NbC (Fm-3m), Mn migration by the vacancy mechanism, on Nb's site, paired with a vacancy of Nb by RPBE on r2SCAN geometries -> m_Mn, lowest-energy state 2.60 μ_B
the reaction SiHCl3* → SiCl3* + H* on Ni-terminated δ-Ni2Si(100) (axes b < a < c) precovered with 2.9 PF3 per nm², 1.05 nm² cell by r2SCAN+rVV10//rev-vdW-DF2 (remark: the same calculation in rev-vdW-DF2 missed its lab check on clean surfaces' barriers; the layer rearranges into a higher form than its reference, and a lower one may exist) -> reverse activation energy relative to the separately adsorbed products 0.65 eV, transition-state energy relative to the gas-phase reactant -1.41 eV, E_TS(covered) − E_TS(clean), both relative to the gas phase 0.34 eV
CHCCHCC* dissociation to CHCC* and CHC* on Al–Ir-terminated IrAl(110) with an adlayer of 15.6 Al atoms nm⁻², surface cell area 1.02 nm² by RPBE//rev-vdW-DF2 (remark: the surface itself rearranges; the barrier may be too high, as the path starts above the reactants' lowest state; the products may have a lower form, or attract) -> reverse activation energy relative to the separately adsorbed products 0.71 eV
OH-terminated α-cristobalite SiO2(101) with 4.9 OH nm⁻² as single silanols, reaction O-Al(OMe)2* + H2O → O-Al(OH)(OMe)* + MeOH (co-reactant's ligand exchange; following O-H* + Al(OMe)3 → O-Al(OMe)2* + MeOH; the grafted Al is bonded to one O and one OH of the surface), 1.63 nm² supercell by HSE06-D3(BJ)//r2SCAN+rVV10 with a CCSD(T) cluster correction (remark: r2SCAN+rVV10 missed its lab check on barriers) -> transition-state energy above the adsorbed reactants 0.44 eV, E_TS relative to the separated reactants -0.46 eV, reverse barrier height measured from the adsorbed product state 0.23 eV
amorphous multicomponent oxide with In, Ga and Zn cations in a mole ratio of 2:1:1, O atom (neighbours Ga at 1.88 Å (which has 4 O), Ga at 2.01 Å (4 O), Zn at 2.07 Å (4 O), In at 2.24 Å (5 O); 2.52 Å from the defect) at an O vacancy (charge +2; the missing O was bonded to 2 Ga and 1 Zn; nearest metals Ga at 1.8 Å, Zn at 1.9 Å, Ga at 2.7 Å, Ga at 2.7 Å and Ga at 3.4 Å), smeared by 1 eV, energy axis anchored to the peak position measured for ZnO by LAK with a full core hole on r2SCAN geometries (remark: such values missed their lab check; a learned potential made the glass) -> E_onset (O K-edge, σ = 0.25 Mb) 532.72 eV, O K-edge absorption centroid position in the 528–548 eV window 538.18 eV, energy position of peak 1 of 2 in the O K-edge X-ray absorption near-edge structure 534.9 eV, O K-edge photoabsorption peak location (no. 2 of 2) 537.1 eV
tetragonal CuAl2 (copper dialuminide) (I4/mcm, #140), vanadium diffusion by exchange with a vacancy, substituting for Al, as a complex with a vacant Al site by RPBE on r2SCAN geometries (remark: not checked against measurements; an upper bound; activation energies built on it missed their lab check) -> migration barrier within the (110) plane 1.21 eV, E_m (3D), upper bound 2.04 eV, highest transition-state energy among the impurity hops, referenced to the ground-state impurity–vacancy complex 1.15 eV
shorted PbZr0.5Ti0.5O3-based FeCAP (P4mm phase, (001) orientation) with Ni(001) electrodes, single domain, 17 cation planes ending in PbO, alloy in an ordered configuration, fcc Ni strained to the film's lattice by LDA on r2SCAN+rVV10 geometries (remark: not checked against measurements; an interface reacted) -> out-of-plane electric field in the film (negative when opposite to the polarization) -0.6 MV/cm
Mo (molybdenum) (Im-3m, #229), ordered alloy with Ga on 1 of 16 Mo sites, neutral Mo15Ga supercell, space group Pm-3m, uniaxial tension along [100], transverse stresses relaxed by DFT (r2SCAN) -> transverse strain along [010] at 15% tensile strain -4.5 %, transverse strain along [010] at 17.5% tensile strain -5.7 %
freestanding anatase (I41/amd) TiO2 (101) slab with 6 cation layers, bare 2×1 supercell of 39 Å² with 1 Si substituting for Ti, dopants in cation layer 2 from the surface by r2SCAN on r2SCAN+rVV10 geometries (remark: not checked against measurements) -> solution energy (taking up α-cristobalite and giving off rutile TiO2) 0.964 eV per Si, vacuum-level offset of the doped film minus that of the undoped film (dopant-side face relative to the opposite face) 0.00 eV
freestanding anatase (I41/amd) TiO2 (101) slab with 6 cation layers, Ca-doped on Ti sites in a 2×1 cell, 1 Ca and 1 O vacancy per 39 Å² cell, bare, dopants in the middle layers by one-shot HSE06 on r2SCAN+rVV10 orbitals and geometries (remark: not checked against measurements; one-shot gaps come out too wide in this compound; the k-mesh can miss a band edge) -> electron affinity of the surface with the higher vacuum level 4.13 eV, electron affinity of the surface with the lower vacuum level 4.05 eV, theoretical E_g (counting any surface states) 4.28 eV
a shorted capacitor of polar (Pca21) Hf0.5Zr0.5O2 (001) between Si-ended CoSi2(001) electrodes, 8 cation planes thick, ordered alloy, fluorite-type CoSi2 strained to fit the film, abrupt single-domain model, polarization counted from cubic fluorite, with 1/2 O added and 1/2 H added for each outermost cation at its top interface, polarized toward the top interface, planes counted from the interface that the polarization points away from by r2SCAN+rVV10 (remark: not checked against measurements; the electrode is strained by up to 5.1%; an electrode reconstructed) -> local density of states at the Fermi energy in cation plane 7 0.029 per eV per cation, local density of states at the Fermi energy in cation plane 8 0.047 per eV per cation
Ni2Al3 (P-3m1), Co on Al's site, the lowest of the inequivalent sites by RPBE on r2SCAN geometries (remark: not checked against measurements) -> solution energy of Co relative to bulk Co and bulk Al 1.90 eV
GaAlAs2 (space group P-4m2) in which C replaces 6.25% of the Ga atoms (6.8×10²⁰ cm⁻³), ordered alloy, neutral dopants in a periodic supercell, undoped r2SCAN lattice parameters, without SOC by TASK on r2SCAN geometries (remark: not checked against measurements; one dopant per cell can't show mixed charge states) -> number of itinerant carriers in the host bands per dopant 0.00
β-Si3N4(0001) functionalized with NH2 at 6.0/nm² and NH at 6.0/nm², band of the antisymmetric N-H stretch of hydrogen-bonded NH2 bonded to Si (one mode per cell) at the reacting site after the step Ru(chd)(CO)3 → Ru(chd)(CO)2* + CO (chd = 1,3-cyclohexadiene), cell area 1.5 nm² by r2SCAN+rVV10 (remark: such values missed their lab check in r2SCAN+rVV10; the product may have lower forms) -> harmonic wavenumber 3642 cm^-1, harmonic vibrational frequency upon H-to-D isotopic substitution 2688 cm^-1
zinc-blende GaP (F-43m), Te on P's site next to a vacancy of Ga, in its lowest form at each charge by hybrid DFT (HSE06) (remark: not checked against measurements) -> (-1/-2) charge transition level above the VBM at -1.5% hydrostatic volume change 0.830 eV, (-1/-2) charge transition level above the VBM at +1.5% hydrostatic volume change 0.866 eV, E_v-referenced -1/-2 charge-state transition energy at +2% biaxial strain in the (001) plane, most favourable orientation 0.752 eV, ε(-1/-2) − E_VBM for the lowest-energy orientation under [110] uniaxial stress at -1% strain 0.805 eV, ε(-1/-2) − E_VBM for the lowest-energy orientation under [110] uniaxial stress at +1% strain 0.839 eV
amorphous multicomponent oxide with In, Ga and Zn cations in a mole ratio of 2:3:1, O atom (bonded to 3 Ga; 3.51 Å from the defect) at interstitial H (charge -1; as a hydroxyl; nearest metals Ga at 2.6 Å, Ga at 2.6 Å, Ga at 2.8 Å, Ga at 3.4 Å and Zn at 3.4 Å) by LAK on r2SCAN geometries (remark: such values missed their lab check; a learned potential made the glass; it may ionize in a larger cell; metals trap two of the electrons, and in HSE06 such forms are almost never as stable as charge +1) -> C_Q (e²qQ/h) of ¹⁷O 3.26 MHz
Ni on Si's site near the interface of pseudomorphic Si0.75Ge0.25 on Si(001), 2.1 Å from the interface 1 plane, in Si0.75Ge0.25, coordinated to 4 Si by HISS (remark: one site in one model; shallow levels aren't counted) -> q(E_F = E_VBM), Si0.75Ge0.25 0.00 e, stable charge state for the Fermi level at the Si0.75Ge0.25 conduction band minimum -2 e
pristine (-111) facet of m-HfO2, Si atom (bonded to 3 Cl and Si, and to O of the surface) of intact adsorbed Si2Cl6, coverage = 0.76/nm2 by r2SCAN on r2SCAN+rVV10 geometries (remark: at best metastable, as a reacted form is lower) -> Bader atomic charge q(Si) in the electronic ground state 2.42 e, Q_Bader of Si (final state, incl. core-hole charge) 1.61 e, change in adsorbate Bader electron population from the ground state to the core-hole state (overestimates electron transfer) 0.31
carbon substituting for oxygen together with added hydrogen near the amorphous SiO2/amorphous InGaZnO4 interface, in the amorphous InGaZnO4, 6.7 Å away from interface 2 by hybrid DFT (HSE06) (remark: one site in one model; includes a wider rearrangement of the stack; an unsure charge correction; its depth differs with its charge; the passivant doesn't stay bonded at the defect; a nearby site is lower; a lower state of another sort isn't counted; not checked against measurements) -> binding energy of H relative to a free H atom (positive if bound), Fermi level at the VBM of amorphous InGaZnO4 5.28 eV, detachment energy of hydrogen as a free atom when the Fermi level lies at midgap of amorphous InGaZnO4 3.97 eV, binding energy of H relative to a free H atom (positive if bound), Fermi level at the CBM of amorphous InGaZnO4 2.66 eV
a-GaZnO (Ga:Zn = 5:1), Ga atom (bonded to 4 O; 2.32 Å from the defect) at interstitial H (charge +1; as a hydroxyl; nearest metals Ga at 2.3 Å, Zn at 2.4 Å, Zn at 2.8 Å, Ga at 3.0 Å and Ga at 3.3 Å) by DFT (r2SCAN) (remark: not checked against measurements; a learned potential made the glass; without the cell's charged background, about 0.2 eV higher per unit of positive charge; with the core hole its sign may differ) -> Ga 1s XPS binding energy shift (initial-state approximation) referenced to the mean of all Ga sites in the defect-free film -0.19 eV, Ga 1s BE shift (initial state only, same atom, defective minus pristine) 0.23 eV
a-InZnO (In:Zn = 2:1), In atom (with a share of the trapped electrons; neighbours O at 2.14, 2.21, 2.22 and 2.32 Å; nearest metal In at 2.97 Å; 3.24 Å from the defect) at interstitial H (charge -1; as a hydroxyl; nearest metals Zn at 2.5 Å, Zn at 2.6 Å, In at 2.7 Å, In at 2.8 Å and In at 2.9 Å) by DFT (r2SCAN) (remark: such values missed their lab check, which had only other elements; a learned potential made the glass; metals trap two of the electrons, and in HSE06 such forms are almost never as stable as charge +1; includes a lasting rearrangement of the glass) -> C_Q(¹¹⁵In) -199 MHz, η_Q 0.70
atomic O on the stepped Rh(211) surface, 1.4 O atoms/nm², most stable site by BEEF-vdW on rescaled rev-vdW-DF2 geometries (remark: the same calculation in rev-vdW-DF2 missed its lab check on pure metals) -> energy change on adsorbing one oxygen atom from gaseous H2O, leaving H2 in the gas phase (negative if energy is released) 0.16 eV
amorphous Hf2Si2O5N2 network, reaction Si-N + HBr → Si-Br + H-N of one molecule with one Si-N bond, lowest of all such bonds tested by r2SCAN+rVV10 (remark: this method missed its lab check on reaction energies; a learned potential made the glass; the search is unsure in glasses with a metal) -> energy of reaction from the separated gas molecule and glass, negative when energetically favored -0.54 eV
hexagonal MoP (molybdenum monophosphide) (P-6m2, #187), platinum diffusion by exchange with a vacancy, substituting for P, as a complex with a vacant P site by DFT (r2SCAN) -> Bader charge on Pt in the most stable configuration -0.94 e, m_Pt, lowest-energy state 0 μ_B, relaxation volume in the lowest-energy state 1.3 Å3, d_min(Pt-Mo) in the lowest-energy configuration 2.54 Å, d_min(Pt-P) in the lowest-energy configuration 3.09 Å